Crystal	Symmetry	Case	Method	Remark	Result	measured
Ti4Ni2C3	P-3m1	-	r2SCAN	-	ΔE_f -0.6 eV atom⁻¹	-
Sc₃In₃Se₄S₂	Cmcm	-	r2SCAN+rVV10	-	ΔE_f -1.4 eV atom⁻¹	-
tulameenite (FePt₂Cu)	-	-	r2SCAN	-	largest atomic magnetic moment 3.50 μ_B; saturation magnetization 0.00 T; magnitude of the spin polarisation of the Fermi-level density of states 0.00 %; energy by which FM order is favored over the best competing order -142 meV per magnetic atom	-
HfTaO3N	P21	-	r2SCAN	-	ΔE_f -2.9 eV atom⁻¹	-
Mn₁₁Fe₂Co₂₅	P1̄	(11̄0)-oriented surface	r2SCAN	-	electron work function 4.3 eV	-
YbGaAlSe₂S₂	P4	(100)-oriented surface	r2SCAN	perhaps lowered by a distortion	specific surface energy 0.5 J/m^2	-
MgWO₄·H₂O	Pnma	-	HSE06	-	calculated bandgap 6.6 eV	-
BaSrLaAlO₅	Ima2	-	r2SCAN+U ΔSCF, scaled to measurement	-	predicted lowest Ce³⁺ 4f → 5d excitation energy 2.88 eV	-
HfW₇N₁₂	P3̄1m	(0001)-oriented surface	r2SCAN	-	specific surface energy 2.1 J/m^2	-
Rb₃Sc₈S₁₂	P3̄m1	(0001)-oriented surface	r2SCAN	-	electron work function 1.8 eV	-
NiIn	C2/m	slab: large	RPBE	-	DFT-RPBE adsorption energy E_ads of H -0.54 eV	-
Mg6GeO8	Fm-3m	(100) surface	r2SCAN	-	specific surface energy 1.1 J/m^2	-
SrCaHf₂O₆	Pmn2₁	-	r2SCAN+rVV10	-	calculated smallest direct band-gap energy E_g,dir 4.95 eV	-
LiTmZrSe₄	P4₁22	-	r2SCAN+rVV10	-	ρ 5.46 g/cm3; energy above the lowest-energy combination of other phases 17 meV/atom	-
ScAlSeS₂	Cmc2₁	P replacing S (P_S)	r2SCAN+rVV10, against HSE06's band edges	relaxed again to a b axis 8% shorter than its try's	position of the defect's donor level below E_CBM 2.14 eV; acceptor ionisation energy (E_A − E_V) 1.13 eV; depth ΔE of the deepest defect level from the closer of E_c and E_v 1.13 eV; acceptor-related emission peak energy 0.84 eV; classical barrier for nonradiative carrier capture 0.29 eV	-
Hg3CdSe4	Pmn21	-	r2SCAN+rVV10	-	shear elastic modulus 12 GPa; E 35 GPa	-
Gd₃Lu₄ScH₈O₈	P4̄m2	-	r2SCAN	-	shear elastic modulus 79 GPa; E 200 GPa	-
Ba₂Mg₂Bi₃	C2/m	-	r2SCAN+rVV10	-	compression modulus 34 GPa	-
KGaGeSe4	I-4	-	r2SCAN+rVV10	-	ρ 4.09 g/cm3; cohesive energy per atom 3.44 eV atom⁻¹	KGaGeSe4 (monoclinic): density = 4.136 g/cm³ (from X-ray cell)
CuBe₇Zn₄	P3̄m1	(101̄0)-oriented surface	RPBE	-	RPBE adsorption energy of OH -1.30 eV; DFT-RPBE adsorption energy E_ads of Cl -1.28 eV; E_ads(Cl) − E_ads(OH) (RPBE) 0.02 eV	-
Nd₇B₈C₈Te₂SeS₂	P1	-	r2SCAN+rVV10	-	compression modulus 113 GPa	-
Hf2PtN	Cmcm	(001) surface	r2SCAN	-	specific surface energy 1.9 J/m^2	-
Sr4Bi6O19	I23	-	r2SCAN+rVV10	-	mean atomic volume 15 A^3/atom	-
Rb₅CuSb₂	R3̄m	-	r2SCAN+rVV10	-	mean atomic volume 39 A^3/atom	-